DFT-r2SCAN predicts that a Si dangling bond back-bonded to three Si atoms near the SiO2/Si(001) interface (model 3) (0.9 Å into the Si from interface 2) (remark: one site in one model; the same calculation in HSE06 failed its lab check) has a thermodynamic transition level ε(0/-1) relative to the Si valence band maximum of 0.67 eV.

TASK predicts that interstitial H near the interface of Si4O5N2 on Si(001) (2.5 Å into the Si from interface 2, bonded to 2 Si at charge +1, bonded to 1 Si at charge -1) (remark: one site in one model; its depth differs with its charge; the same calculation in HSE06 missed its lab check) has a thermodynamic transition level ε(+1/-1) relative to the Si valence band maximum of 0.44 eV.

DFT-r2SCAN predicts that a Si dangling bond (backed by three Si, a centre of the Pb family) near the interface of HfO2/SiO2 on a Si(110) substrate (0.8 Å into the Si from interface 1, the upper (110) face of Si against SiO2) (remark: one site in one model; the same calculation in HSE06 failed its lab check) has a thermodynamic transition level ε(0/-1) relative to the Si valence band maximum of 0.66 eV.

HISS gives an N dangling bond (backed by two Si) near the interface of Si3N4 on Si(001) (0.6 Å into the amorphous Si3N4 from interface 2) (remark: one site in one model; one charge is only metastable; the glass itself may hold the carrier; the same calculation in HSE06 missed its lab check) a thermodynamic transition level ε(+1/-1) relative to the Si valence band maximum of -0.18 eV.